Computed values

Within DFT (PBEsol), Zr2TaMn3 (P4/mmm, no. 123) (under uniaxial strain of +0.8% in the [001] direction) (remark: doubtful) is found to have a spin polarization P close to the Fermi level of -29.06 %.
Within DFT (PBEsol), CuFe3Ni3 (R3m, no. 160) is found to have a spin polarization P close to the Fermi level of -46.77 %.